DFT results

With PBE0-D3(BJ)//ωB97X-D3(BJ), we obtain for the dissociative attachment of a free electron to HfHF3 (gas phase, products HfHF2⁻ and F) (remark: not checked against measurements) a thermochemical threshold at 0 K of 6.17 eV.
Calculations on polar o-ZrO2 with 3.12% of the cations replaced by Ba and 1.56% of the O sites left vacant as compensation (stress-free, single Zr31BaO63 special quasirandom structure, collective polarization reversal through the Pbcm intermediate with oxygen crossing the cation planes) with r2SCAN+rVV10 yield a saddle-point volume per cation site of 33.46 Å³ and a calculated band gap (at the transition state) of 3.91 eV.
Calculations on methoxo(methyl)bis(methylcyclopentadienyl)hafnium adsorbed on a-SiO2 with an OH site density of 4.1 sites/nm² (1.45 nm² periodic slab model) with r2SCAN+rVV10 (remark: one patch of a glass that a learned potential made; the reference surface relaxed to a lower form; the slab has a lower form) yield a supercell dipole moment change due to adsorption, positive when the positive end points to the vacuum of 0.32 e Å, a zero-point energy correction to the adsorption energy of 0.05 eV and an entropy change on adsorption (harmonic approximation, 250 °C, 1 bar) of -232 J/(mol K).
Calculations on the aqueous cleavage of the Si-O bond of Si(CH3)3-OSi(OH)3 (a cluster model of a silylated oxide or low-k film) by water (3 further explicit waters, in pure water, direct path with no adduct) with ωB97M-V/SMD//B3LYP-D4 (remark: this method missed its lab check) yield an Eel(reactant complex) − Eel(separated reactants) of -45.0 kJ/mol, an electronic energy of the transition state relative to the separated reactants (Si-O forms, Si-O breaks and 3 H transfers) of 91.8 kJ/mol and a ΔEel(separated reactants → product complex) of -29.4 kJ/mol.
With HSE06 on r2SCAN geometries, we obtain for an In atom (bonded to 5 O; 2.29 Å from the defect) at an O vacancy (charge +2; the missing O was bonded to 1 In, 1 Ga and 1 Zn; nearest metals Zn at 1.7 Å, In at 2.3 Å, Ga at 2.3 Å, Ga at 3.3 Å and Zn at 3.5 Å) in amorphous InGaZnO4 of low density (4.75 g/cm³) (remark: such values missed their lab check, which had only other elements; a learned potential made the glass) a ¹¹⁵In NQCC (C_Q) of 315 MHz.
With B2GP-PLYP-D3(BJ)//ωB97X-D3(BJ), we obtain for dissociative attachment of an electron to the isolated 1:1 pyridine adduct of GeCl4 to give the GeCl4⁻ anion and free pyridine (py: pyridine) (remark: not checked against measurements) a thermochemical threshold at 0 K of -1.65 eV.
With PBEsol on r2SCAN geometries, we obtain for Sb interstitial in a-SiO2 (averaged over the lowest-energy site in each cell) (remark: not checked against measurements; a learned potential made the glass) a (3+/2+) level relative to the valence band maximum of 0.50 eV, a (2+/+) level relative to the valence band maximum of 1.32 eV, a (+/0) level relative to the valence band maximum of 2.57 eV and a (0/−) level relative to the valence band maximum of 4.38 eV.
With ωB97M-V//PBE0-D3(BJ), we obtain for the gas-phase reaction Hf(NMe2)3(Me-amd) → Hf(NMe2)3 + Me-amd (Me-amd: N,N'-dimethylacetamidinato) (remark: not checked against measurements) a ΔH_diss(298 K) of the bond of 476.8 kJ/mol, a reaction Gibbs energy, ΔrG, at T = 298 K and p = 1 bar of 419 kJ/mol, a reaction Gibbs energy, ΔrG, at T = 500 K and p = 1 bar of 378 kJ/mol and a reaction Gibbs energy, ΔrG, at T = 700 K and p = 1 bar of 337 kJ/mol.
With r2SCAN with semicore states, we obtain for the 12 In atoms in amorphous mixed oxide of indium, gallium and zinc in the atomic proportions 1:3:2 (undefected host, quenched structure no. 5) (remark: such values missed their lab check, which had only other elements; a learned potential made the glass) an all-site mean magnitude of C_Q (e²qQ/h) for ¹¹⁵In of 210 MHz, an average magnitude of C_Q(¹¹⁵In) for the 7 In atoms bonded to 5 O of 230 MHz and an average magnitude of C_Q(¹¹⁵In) for the 5 In atoms bonded to 6 O of 181 MHz.
Calculations on Sn at a substitutional site neighboring a Si interstitial (Sn_Si–Si_i) in diamond cubic Si (spin state with total moment 0 μB for defect charge +2 and 1 μB for defect charge +1) with HISS (remark: one charge is never the lowest (negative U); such values missed their lab check) yield a free-to-bound emission linewidth at 0 K (hole capture in charge state +1) of 0.21 eV.
With HSE06 on r2SCAN+rVV10 geometries, we obtain for W(Hf) substitutional point defect at the 180° domain wall with (010) wall plane in FE orthorhombic Pca2_1 Hf0.5Zr0.5O2 (with tetragonal displacements inverted across the wall and no slip of the polar layers, giving local Pbca order, alternating cation planes normal to c, charge state +2, defect occupying (0, 0, 0) in reduced coordinates of the nonpolar parent, 53 Å² of wall per defect, wall motion taking oxygen across the cation plane) (remark: not checked against measurements; uncorrected for its images' field, which can attract the wall) an easier-direction activation barrier for a domain-wall step across the defect of 0.961 eV, a ΔE‡ of the domain-wall step through the defect, harder direction of 1.029 eV, an overall energy barrier for the domain wall to pass the defect, easier direction of 1.189 eV and a largest overall uphill energy for the domain wall to get past the defect, harder of the two directions of 1.189 eV.
Calculations on interstitial H in TaC (Fm-3m) (under 1 bar of H2, if no compound forms) with PBEsol on rescaled r2SCAN geometries (remark: not checked against measurements) yield a common logarithm of the equilibrium H-to-host atom ratio in solid solution at 100 °C of -32.0, a common logarithm of the equilibrium H-to-host atom ratio in solid solution at 400 °C of -19.1 and a common logarithm of the equilibrium H-to-host atom ratio in solid solution at 800 °C of -13.1.